Calculated properties

rev-vdW-DF2 predicts that CH2NH* dissociation into CH2* and NH* on Ni(111) (remark: not checked against measurements) has an energy of reaction with all species adsorbed separately of -0.48 eV.